rev-vdW-DF2 gives MoOCl₄ adsorbed on Mo(110) with an O precoverage of 6.2 nm⁻² (1.12 nm² surface supercell) (remark: an adsorbed state may be short-lived; it may split as it lands) a nearest-neighbor distance from adsorbate Mo to surface Mo of 2.61 angstrom, a shortest Cl–Mo bond length between adsorbate and surface of 2.56 angstrom, a shortest O–Mo bond length between adsorbate and surface of 2.10 angstrom, a largest Mo-Cl bond length inside the adsorbate of 2.65 angstrom and an intra-adsorbate Mo–O bond length of 2.14 angstrom.
rev-vdW-DF2 predicts that MoO₂Cl adsorbed on the Mo/N-terminated (001) surface of β-Mo₂N has a nearest-neighbor distance from adsorbate Mo to surface Mo of 2.73 angstrom, a shortest Cl–Mo bond length between adsorbate and surface of 2.54 angstrom, a shortest O–Mo bond length between adsorbate and surface of 2.00 angstrom, an intra-adsorbate Mo–Cl bond length of 2.42 angstrom and a largest Mo-O bond length inside the adsorbate of 1.83 angstrom.